DFT results

formula & symmetry & case & method & remark & calculated energy band gap [eV] & lab value \\
\hline
NbMoRu2Co2 & Cm & -0.5% biaxial strain parallel to (001) & r2SCAN meta-GGA & - & 0.00 & - \\
AgGaS2 & P3m1 & +3% uniaxial strain along [11-20] & QSGW & - & 1.99 & unstrained AgGaS2 (phase not stated): band gap 2.7 eV (single crystal, approximate) \\
Ba2AlGaSn2H2 & P3m1 & ε_[0001] = +2.25%, uniaxial & HSE06 hybrid DFT & - & 0.97 & - \\
Tl5Br4I & C2/m & - & evGW0@PBEsol & - & 3.22 & - \\
Pb5Se4Te & P3m1 & - & HSE06 hybrid DFT & - & 1.18 & - \\
ZnNiO2 & R3m & spins up-down-up-down & WC & - & 0.00 & - \\
RbPbGeO3F & P-6m2 & on the lattice of CsPbGeO3F & GW (G0W0 from r²SCAN) & - & 4.88 & - \\
C28H22O2S4 & P21/c & - & HSE06+D3(BJ) & doubtful: the cell isn't fully relaxed & 1.81 & - \\
Cs2AuAs & Cmcm & cell parameters taken from Cs2AuSb & DD-r²SCANH & - & 1.51 & - \\
Sc4BiS3 & I4/mmm & +2% uniaxial strain along [110] & MS0 & - & 0.00 & - \\
FePt4Ni4 & I4/mmm & -0.8% uniaxial strain along [100] & DFT (PBEsol) & - & 0.00 & - \\
Y3ScGeBiS2 & Pm & - & HSE03 & - & 0.00 & - \\
AgSeO2F & P21/m & - & HSE06 hybrid DFT & - & 4.07 & - \\
BaZrHf2O7 & C2 & - & mBJ & - & 4.98 & - \\
ScI3 & Cmcm & - & HSE06+D3 & - & 2.62 & - \\
NpI3 & P63/m & - & r2SCAN meta-GGA & not the ground state & 1.35 & - \\